DFT results

At the r²SCAN level, WY3N5 (space group P4/nmm, no. 129) shows a calculated band gap of 1.72 eV.